Simulation summary

1. Zr3SnO (space group Cmcm): DFT-r2SCAN plasma frequency 3.15 eV, RMS Fermi velocity 3.46 ×10⁵ m/s, resistivity–mean free path product (ρλ) 18.6 ×10⁻¹⁶ Ω m², minimum plasma frequency 2.39 eV, largest principal plasma frequency 3.56 eV, ρ0λ along the best axis 15.7 ×10⁻¹⁶ Ω m²
2. Ca7In3O2 (space group Cmmm): DFT-r2SCAN Fermi-level density of states 0.29 per eV per atom
3. Na2Tl2PdO6 (space group C2/m): r2SCAN with spin–orbit coupling magnitude of the valence-band spin splitting 0.00 meV, linear-in-k valence-band spin-splitting parameter 0.00 eV Å, CB spin splitting 0.00 meV, conduction-band spin-splitting coefficient α 0.00 eV Å
4. CoIr3 (space group Cmmm): DFT-r2SCAN nearest-neighbour Co–Ir distance 2.68 Å, distance between nearest iridium atoms 2.68 Å
5. Mg2Rh5PtB2 (space group P4/mbm): DFT-r2SCAN calculated density 9.81 g/cc
6. Y2IrSn6 (space group Cmmm): DFT-r2SCAN number of 4d electrons per yttrium atom in filled states 2.2, occupied Y 4d band center relative to the Fermi level -2.10 eV, number of 5d electrons per iridium atom in filled states 8.2, occupied Ir 5d band center relative to the Fermi level -2.69 eV, number of 5s electrons per tin atom in filled states 1.4, occupied Sn 5s band center relative to the Fermi level -7.35 eV
7. LaInGeS4 (space group P21): r2SCAN+rVV10 hole mass 3° off the c-axis 0.45 m₀, m* of holes at 3° from the normal to (100) 1.0 m₀, effective mass of holes in the b direction 1.7 m₀
8. Ag6MgS4 (space group P42/nmc): DFT-r2SCAN me* (DOS) 0.26 m₀, effective DOS Nc (T = 300 K) 3.4e+18 cm⁻³, energy distance from the lowest conduction band to the next 1.22 eV, mh* 0.93 m₀, DOS effective mass m*_DOS (holes) 1.6 m₀, VB effective density of states at 300 K 4.9e+19 cm⁻³